Computed values

rock-salt ScBi (Fm-3m), (110) surface, 10.5 Å film; DFT (PBEsol); work function: 4.1 eV
(10-10) MgCd2O3 surface (P-3m1), 11.2 Å film; DFT-LDA; work function: 5.5 eV
(010) LiB2C4 surface (Amm2), 11.8 Å film; RPBE; work function: 5.8 eV
(110) Ir4ZnAlB4 surface (C2/m), 5.7 Å film; DFT (PBE); work function: 4.2 eV
TiGeSi (F222), (110) surface, 8.4 Å film; optB86b-vdW; work function: 4.2 eV
(111) AuSn2 surface (Fm-3m), 15.3 Å film; DFT-LDA; work function: 4.3 eV
Co (Fm-3m), (111) surface, 22.0 Å film; DFT (PBE); work function: 5.1 eV; vs experiment: Co (fcc, Fm-3m): work function = 5 eV
(010) Ti2TaMo3 surface (Cmmm), 4.6 Å film; WC; work function: 4.3 eV
(101) CoNiSi4 surface (P4/mmm), 6.2 Å film; DFT-LDA; work function: 5.1 eV
(110) RhPtAl2 surface (P4/mmm), 4.4 Å film; DFT (PBEsol); work function: 5.0 eV
PtCu3 (P2/m), (100) surface, 12.6 Å film; DFT (PBEsol); work function: 4.8 eV
NiAl3 (nickel trialuminide) (C2/m), (010) face, 8.3 Å film; WC; work function: 4.1 eV